In2W2O5 (P21/c)
functional: r²SCAN
remark: the magnetic order is undecided
net magnetic moment μ: 0.02 Bohr magnetons per atom

Lu3CuO6 (Ibca)
functional: r2SCAN+U
net magnetic moment μ: 0.00 Bohr magnetons per atom

silver sulfide Ag5S3 (#2)
functional: r2SCAN+rVV10
net magnetic moment μ: 0.00 Bohr magnetons per atom

Fe4Ge3F24 (#148)
functional: r2SCAN+U+rVV10
net magnetic moment μ: 0.32 Bohr magnetons per atom